formula; symmetry; case; measured; theory; remark; result
rhombohedral Pt3Cu; R-3m; -; -; PET-OMat-S (machine-learned potential); -; formation energy -0.08 eV per atom
cubic Ni3CuAl4; Im-3m; cadmium-on-aluminum substitution (CdAl), 1 out of 16; -; MACE-MPA-0 (machine-learned potential); -; substitution energy 1.50 eV
tetragonal Ba2Ag4Sn3Bi; P-4m2; -; -; DFT (PBEsol); -; density of states within about 0.4 eV of the Fermi level 0.453 states/eV per atom
(001)-oriented tetragonal Rh8Co surface; I4/mmm; slab thickness = 3.7 Å; -; HISS; not the ground state; net magnetic moment 1.59 μB per atom
(11-20)-oriented rhombohedral CoCu6Al surface; R-3m; slab thickness = 4.0 Å; -; HISS; -; "density of states within about 0.2 eV of the Fermi level 0.295 states/eV per atom; spin polarisation near the Fermi level -10.49 %; largest spin moment on one atom 1.912 μB"
tetragonal NbVGe2Sb2; P4mm; neutral vanadium antisite on the niobium site, supercell size: 24 atoms; -; HSE06 hybrid DFT; -; density of states within about 0.4 eV of the Fermi level 0.195 states/eV per atom
monoclinic VMoSb4; Cm; rhenium-on-molybdenum substitution (Re_Mo), 1 out of 6; -; r2SCAN meta-GGA; -; substitution energy 1.00 eV
Zr6CI12; R-3; -; a = 14.508, c = 10.007 Å (hexagonal axes); r2SCAN meta-GGA; -; "lattice constant a 14.82 Å; lattice constant c 10.33 Å"
tetragonal Mg2Si; P4/nmm; neutral oxygen interstitial defect (O_i), supercell size: 24 atoms; -; r2SCAN meta-GGA; -; largest shift of a host atom 0.313 Å
orthorhombic SrPtAuAl5; Imm2; -; -; PET-OMAD-S (machine-learned potential); -; lowest optical phonon at the zone centre (negative if imaginary) 72.52 cm⁻¹
(100)-oriented tetragonal Y4SiAs2Se surface; I-4m2; slab thickness = 5.7 Å; -; r²SCAN+D3(BJ); -; work function 3.82 eV
monoclinic KLiZnO2; C2/m; iron-on-zinc substitution (FeZn), 1 out of 6; -; r2SCAN meta-GGA; -; "net spin moment of the cell 4 μB; largest spin moment on one atom 3.263 μB"
Rb2Li2Zn2TeS3; C2; -; -; r2SCAN meta-GGA; -; volume 23.9 Å³ per atom
cotunnite HfO2; Pnma; Si substituting for Hf, 1 in 16; -; r2SCAN meta-GGA; -; "lattice constant a 5.495 Å; lattice constant b 3.374 Å; lattice constant c 6.493 Å; mean distance from the doped site to its 9 nearest neighbours 2.253 Å; change in volume per atom 1.169 %"
(10-10)-oriented trigonal Y3Pd2Zn surface; P-3m1; slab thickness = 4.3 Å; -; r2SCAN meta-GGA; -; work function 3.00 eV
triclinic Na3MgHP2O8; P-1; -; -; DD-r²SCANH; -; "computed widest gap near the Fermi level 9.590 eV; computed gap between filled and empty levels 9.590 eV"
(010)-oriented orthorhombic VCr surface; Cmmm; slab thickness = 10.4 Å; -; r2SCAN meta-GGA; -; density of states within about 0.2 eV of the Fermi level 0.930 states/eV per atom
(110)-oriented tetragonal CrTaC2 surface; P4/mmm; slab thickness = 6.5 Å; -; r2SCAN meta-GGA; doubtful: it includes the strain energy of another functional's geometry; surface energy 1.85 J/m²
tetragonal Cs3LaI6; P4_2/m; potassium-on-cesium substitution (KCs) (next to 2 Cs and 8 I), 1 out of 12; -; HSE06 hybrid DFT; -; substitution energy 0.33 eV
CoSi4; P3121; neutral Si vacancy (site 3 of 3), 30-atom cell; -; HSE06 hybrid DFT; doubtful: the average over energy may be far from the value at the Fermi level itself, and can even change the other way; density of states within about 0.4 eV of the Fermi level 0.191 states/eV per atom
HfTaCrN3; C2/m; -; -; HSE06 hybrid DFT; -; net magnetic moment 0.49 μB per atom
hexagonal La3Pt2In3; P-62m; neutral platinum antisite on the lanthanum site (PtLa), supercell size: 24 atoms; -; rMS-RPBEl; -; density of states within about 0.4 eV of the Fermi level 0.655 states/eV per atom
TiVO3; R3c; -; -; AM05; not the ground state; net magnetic moment 0.47 μB per atom
cubic Ca3Ag8; Im-3m; palladium-on-silver substitution (PdAg) (6-fold site), 1 out of 32; -; r2SCAN meta-GGA; -; substitution energy -0.56 eV